Calculations on Cs3ReO4 (Imm2) with MACE-MPA-0+D3(BJ) (machine-learned potential) yield a formation energy of -1.78 eV per atom.

Calculations on BaSrIn4O8 (Pm) (at 4 GPa) with HSE yield a computed band gap of 3.71 eV.

Calculations on Ta8Ru3Zn (P4/mmm) with MACE-MPA-0 (machine-learned potential) yield a bulk modulus of 229 GPa.

With PET-OMat-S (machine-learned potential), we obtain for LaLiCu2Ni2 (P-3m1) (remark: without LO-TO splitting) a highest zone-center phonon frequency of 404 cm⁻¹.

Calculations on PdSrCl6 (R-3) with GLLB-SC yield a mean electron effective mass of 2.89 electron masses.

Calculations on HgSrS2O8 (R-3) with GGA-PBEsol (remark: without LO-TO splitting) yield a highest zone-center phonon frequency of 1113 cm⁻¹.

Calculations on LuZn2SbO6 (C2/m) with TASK yield a mean electron effective mass of 0.32 electron masses.

With GGA-PBEsol, we obtain for HgPb2SeTe2 (I4/mmm) a lowest optical phonon at the zone centre (negative if imaginary) of -52.08 cm⁻¹.